Computed values

1. rhenium (P6₃/mmc, no. 194), shear plane (0001), shear direction [21̄1̄0], remaining stresses zero: DFT (r2SCAN) (remark: in r2SCAN the structure is unstable, or nearly so, even before it's strained) E_strain at shear strain γ = 1.4% 1.5 meV per atom, E_strain at shear strain γ = 3.5% 9.2 meV per atom, E_strain at shear strain γ = 7% 36.5 meV per atom, E_strain at shear strain γ = 10.5% 80.7 meV per atom, E_strain at shear strain γ = 12.2% 107.5 meV per atom, E_strain at shear strain γ = 13% 119.7 meV per atom
2. the gas-phase dissociative electron attachment e⁻ + MoF5(NiPr2) → MoF4(NiPr2) + F⁻: ωB97M-V//ωB97X-D3(BJ) (remark: not checked against measurements) thermochemical threshold at 0 K -0.17 eV
3. P21/c monoclinic phase of HfO₂ with Ho dopants at 12.5% of cation sites and charge-neutralizing O vacancies at 3.12% of sites, cell and ions relaxed to zero stress, single Hf₂₈Ho₄O₆₂ SQS cell: DFT (PBEsol) (remark: not checked against measurements) short lattice constant of the pseudocubic cell 5.145 angstrom, intermediate pseudocubic lattice parameter 5.195 angstrom, longest pseudocubic lattice parameter 5.302 angstrom
4. Al₇BN₈ (Cm, no. 8), substitutional Li impurity at the Al site (Li_Al), ordered alloy, 4b site with 4 N nearest neighbors at an average distance of 1.90 Å, chemical potentials set to those of the pure elements: r2SCAN with HSE06 band edges (remark: a lower state may be missing; not checked against measurements) formation energy (E_F = E_g/2) 3.42 eV, thermodynamically stable charge state at E_F = E_VBM + E_g/2 -2 e
5. W-doped InGaZnO₄ (R3m, 4% of Zn sites, 4.9×10²⁰ cm⁻³), Ga–Zn layer-segregated crystal, periodically repeated neutral dopant, fixed undoped r2SCAN cell, 3m-symmetric site, no spin–orbit coupling: DFT (r2SCAN) (remark: not checked against measurements) Fermi level position above the CBM (pristine host, same electron density, compensating jellium) 1.140 eV
6. zinc-blende GaAs (F-43m), O on As's site next to S on As's site, charge +1, spin 1/2, about Cs symmetry, nucleus: As with 4 Ga at 2.44 to 2.48 Å, 2.48 Å from the atom with the most spin, mean of 2 alike: DD-PBE0 on HSE06 geometries (remark: this charge is never the stable one; the isotropic part lacks core polarization) ⁷⁵As isotropic hfcc 105 MHz, ⁷⁵As anisotropic HFCC (A∥ − A_iso)/2 27.8 MHz
7. C₂H₂(ads) → CHC(ads) + H(ads) on Ni-terminated δ-Ni₂Si(100) (axes b < a < c), Si-precovered at 19.1 nm⁻², periodic surface cell of 1.05 square nanometres: r2SCAN+rVV10//rev-vdW-DF2 (remark: the same calculation in rev-vdW-DF2 missed its lab check on clean surfaces' barriers; the surface itself rearranges; only an estimate, as no saddle converged) transition-state energy relative to that on the clean surface, both referenced to the gas phase 0.11 eV
8. homogeneous gas reaction MoOCl₄ + HF → Mo(OH)Cl₄F (addition route): transition-state theory with Eckart tunneling on PW6B95-D3(BJ)//ωB97X-D3(BJ) (remark: not checked against measurements; may be far slower at low pressure) log₁₀ of the rate coefficient in cm³ molecule⁻¹ s⁻¹ at 100 °C in the high-pressure limit -27.7, log₁₀ of the rate coefficient in cm³ molecule⁻¹ s⁻¹ at 200 °C in the high-pressure limit -24.7, log₁₀ of the rate coefficient in cm³ molecule⁻¹ s⁻¹ at 300 °C in the high-pressure limit -22.6, log₁₀ of the rate coefficient in cm³ molecule⁻¹ s⁻¹ at 400 °C in the high-pressure limit -21.2
9. HBr-mediated Ga–Sb bond scission in the GaSb model cluster Ga(OH)₂(H₂O)-SbH₂ in water, with 3 extra waters treated explicitly, 1 mol L⁻¹ preassembled etchant, metal first coordinates the incoming group: ωB97M-V/SMD//B3LYP-D4 (remark: this method missed its lab check; the change with temperature is unreliable; the metal has fewer neighbors than in many solids, so may react far more easily than its film; the metal may hold too few waters; ωB97M-V's barriers on metals are below measured ones) overall free-energy barrier ΔG‡ (80 °C, largest climb from the reactants or any earlier minimum) 108.1 kJ mol⁻¹, log₁₀(k_TST/s⁻¹) per bond (80 °C, [preassociated etchant] = 1 M) -3.1
10. an extra C atom in amorphous Ti35Si22N43, in one cell, at the highest saddle of the easiest endless path, with nearby atoms Si 1.79, Si 1.94, Ti 1.94 Å away, without zero-point energy: DFT (r2SCAN) (remark: not checked against measurements; a site's energy may be too low, if the glass itself settled; a most stable site has a host atom moved to another place, and a lower one may have been missed; for H in metallic glasses such barriers are mostly above the measured ones; a learned potential made the glass) diffusion activation energy E_D 2.86 eV
11. monoclinic zirconium dioxide, substitutional Ce impurity at the Zr site (Ce_Zr): hybrid DFT (HSE06) (remark: a further charge may be stable; not checked against measurements) most positive stable charge state 0.00 e
12. OH- and H-passivated Si(100)-2×1 (one of each per dimer, OH lining one side of the row and H the other), Si atom (in F2Si; bonded to 2 F, and to O and Si of the surface) of reacted SiF2 (turned into F2HOSi (with OH from the slab, on Si)), 0.85 nm⁻² coverage: r2SCAN+rVV10 (remark: the surface is metastable, as it has a lower form; other products may be lower) shortest Si–F bond length 1.59 angstrom, largest bonded Si–F distance 1.60 angstrom, length of the Si-O bond to the substrate 1.61 angstrom, bond distance r(Si–Si) to the surface 2.31 angstrom, height h above the top non-H atom of the adsorbate-free slab 0.6 angstrom
13. amorphous In-Ga-Zn oxide (In:Ga:Zn = 2:1:3), O atom (bonded to 4 Zn; 2.80 Å from the defect) at an O vacancy (charge 0; the missing O was bonded to 1 In and 2 Zn; nearest metals Zn at 1.2 Å, In at 1.8 Å, Zn at 2.5 Å, Zn at 3.3 Å and Zn at 3.3 Å): DFT (r2SCAN) (remark: such values missed their lab check; a learned potential made the glass) oxygen-17 quadrupolar coupling C_Q 1.44 MHz, EFG asymmetry parameter η 0.19
14. a-GaZnO (Ga:Zn = 2:1), Zn atom (bonded to 4 O; 2.70 Å from the defect) at an O vacancy holding two H (charge +2; as one H on metal and a hydroxyl; the missing O was bonded to 2 Ga and 1 Zn; nearest metals Ga at 1.7 Å, Zn at 2.0 Å, Ga at 2.5 Å, Zn at 2.9 Å and Ga at 3.1 Å): DFT (r2SCAN) (remark: not checked against measurements; a learned potential made the glass; includes a lasting rearrangement of the glass; without the cell's charged background, about 0.2 eV higher per unit of positive charge; with the core hole its sign may differ) initial-state Zn 1s core-level binding energy shift relative to the Zn average in the defect-free film 0.48 eV, defect-induced initial-state shift in the Zn 1s binding energy of the same atom 0.23 eV
15. sinoite (disilicon dinitride oxide), Al–O complex (Al_Si–O_N), charge -1, spin 1/2, about C1 symmetry, nucleus: Al with 2 O at 1.71 to 1.74 Å and 2 N at 1.83 to 1.84 Å, part of the defect, 3.65 Å from the atom with the most spin: hybrid DFT (HSE06) (remark: this charge is never the stable one; the isotropic part lacks core polarization) a_iso(²⁷Al) -0.11 MHz, ²⁷Al dipolar hyperfine coupling b (A_∥ = a_iso + 2b) 0.24 MHz
16. gaseous SnMe3(SiH3), name: trimethyl(silyl)tin: G0W0@ωB97X-D3(BJ)//ωB97X-D3(BJ) E_B of occupied level 1 (numbered from the HOMO, degenerate levels grouped) 9.5 eV
17. bilayer of GaSe-type Ga2SeTe (Se-Ga-Ga-Te from the bottom) in AbbA AbbA stacking, stacking order: bottom → top, anions: uppercase: rev-vdW-DF2 (remark: not checked against measurements; sensitive to the choice of valence shells) stacking energy relative to AbbA BccB 80.99 meV per unit cell, perpendicular distance between facing atomic planes of neighbouring layers 4.027 angstrom
18. Al vacancy in the near-interface region of Si₃N₄ on polar-face Al₀.₂₅Ga₀.₇₅N, 3.9 Å into the Al0.25Ga0.75N from interface 2, the N face, (000-1), of Al0.25Ga0.75N against Si3N4, at a site bonded to 4 N, Fermi level at the VBM of Al0.25Ga0.75N, against fcc Al: HISS (remark: one site in one model; a hybrid's energy for a metal is a doubtful reference; not checked against measurements) formation energy of the +1 charge state 8.17 eV, formation energy of the 0 charge state 9.59 eV, formation energy of the -1 charge state 11.61 eV
19. amorphous In-Zn oxide (In:Zn = 5:1), O atom (bonded to 4 In and 1 Zn; 3.46 Å from the defect) at an O vacancy (charge +2; the missing O was bonded to 2 In and 1 Zn; nearest metals Zn at 2.3 Å, In at 2.5 Å, In at 2.9 Å, Zn at 3.2 Å and In at 3.2 Å): HSE06 on r2SCAN geometries (remark: such values missed their lab check; a learned potential made the glass) oxygen-17 quadrupolar coupling C_Q -2.14 MHz
20. reaction Ir(EtCp)(CO)2* → Ir(CO)2* + (EtCp)* on Ir(111) precovered with 5.6 CO per nm², periodic surface cell of 1.61 square nanometres: RPBE//rev-vdW-DF2 (remark: it binds differently on the clean surface) transition-state energy relative to that on the clean surface, both referenced to the gas phase 1.79 eV
21. amorphous In-Ga-Zn oxide (In:Ga:Zn = 4:1:1), defect-free, quenched sample 6: HSE06 ΔSCF on r2SCAN geometries (remark: such values missed their lab check; a learned potential made the glass) change in the average core-level separation E_b(O 1s) − E_b(In 3d) compared with the In₂O₃ crystal 0.00 eV, shift in the mean binding-energy separation (O 1s minus Ga 2p) with respect to crystalline β-Ga₂O₃ -0.46 eV, change in the average core-level separation E_b(O 1s) − E_b(Zn 2p) compared with the ZnO crystal -0.44 eV
22. gaseous CoH(cod), name: (1,5-cyclooctadiene)hydridocobalt: ωB97M-V without VV10//ωB97X-D3(BJ) (remark: not checked against measurements; a ground state's spin is unsure) static isotropic electronic polarizability α_iso 18.1 Å3
23. gas-phase dissociative electron attachment e⁻ + CoCp(NMe3) → CoCp⁻ + NMe3: B2GP-PLYP-D3(BJ)//ωB97X-D3(BJ) (remark: not checked against measurements; a structure keeps a stray imaginary mode) thermochemical threshold at 0 K 0.74 eV
24. hafnium orthosilicate (I4₁/amd, no. 141), Ti–vacancy complex (Ti_Hf–V_Si), lowest-energy structure taken separately for each charge: hybrid DFT (HSE06) (remark: not checked against measurements) (−/3−) level relative to the valence band maximum 2.91 eV, pressure coefficient of ε(-1/-3) − E_V 14 meV/GPa, pressure coefficient of the depth of the (-1/-3) charge transition level below the conduction band edge 11 meV/GPa